Compound & Space group & System & Theory & Calculated direct gap E$_{g}$,dir [eV] & expt. \\
\hline
CdIn$_{2}$Se$_{4}$ & P-42m, no. 111 & (001)-plane biaxial strain: +1%, cell clamped out of plane & rev-vdW-DF2 & 0.769 & unstrained CdIn2Se4 (pseudocubic, P-42m): smallest direct gap 1.72 eV (300 K, optical) \\
ordered Sn$_{0.875}$Ge$_{0.125}$O & Cm, no. 8 & - & PW91 & 1.556 & - \\